First-principles data

We ran r2SCAN on RuYGeSi (space group P2₁/m) and found that its avg. Bader vol. (Y) is 15.9 Å^3, its avg. Bader vol. (Ru) is 20.6 Å^3, its avg. Bader vol. (Ge) is 24.1 Å^3 and its avg. Bader vol. (Si) is 12.4 Å^3.
When C₁₆H₁₂I₂N₄O₂ (space group P1̄) is calculated with r2SCAN+rVV10, the avg. Bader vol. (C) is 10.2 Å^3, the avg. Bader vol. (H) is 5.4 Å^3, the avg. Bader vol. (O) is 16.9 Å^3, the avg. Bader vol. (N) is 14.9 Å^3 and the avg. Bader vol. (I) is 43.8 Å^3.
We ran r2SCAN on La6Mg23S (space group Fm-3m) and found that its avg. Bader vol. (La) is 29.3 Å^3, its avg. Bader vol. (Mg) is 24.9 Å^3 and its avg. Bader vol. (S) is 27.7 Å^3.
We ran r2SCAN on InPtRuZr (space group I4̄m2) and found that its avg. Bader vol. (Zr) is 12.6 Å^3, its avg. Bader vol. (Ru) is 19.1 Å^3, its avg. Bader vol. (Pt) is 21.7 Å^3 and its avg. Bader vol. (In) is 15.6 Å^3.
When PtRh₂Mg (space group Imma) is calculated with r2SCAN, the avg. Bader vol. (Mg) is 5.0 Å^3, the avg. Bader vol. (Rh) is 16.4 Å^3 and the avg. Bader vol. (Pt) is 20.1 Å^3.
We ran r2SCAN on Zn₂Rh (space group Cmcm) and found that its avg. Bader vol. (Rh) is 17.1 Å^3 and its avg. Bader vol. (Zn) is 11.6 Å^3.
When Y3Co2Al7 (space group R-3m) is calculated with r2SCAN, the avg. Bader vol. (Y) is 16.7 Å^3, the avg. Bader vol. (Co) is 25.6 Å^3 and the avg. Bader vol. (Al) is 16.5 Å^3.
When Ga₃Co₂Sc (space group Cmcm) is calculated with r2SCAN, the avg. Bader vol. (Sc) is 11.8 Å^3, the avg. Bader vol. (Co) is 14.2 Å^3 and the avg. Bader vol. (Ga) is 15.8 Å^3.